First-principles data

According to r2SCAN, E-phase TiNiSi (r²SCAN meta-GGA geometry, axes labelled c, a, b from longest to shortest) has an average carrier speed at the Fermi level of 2.40 ×10⁵ m/s.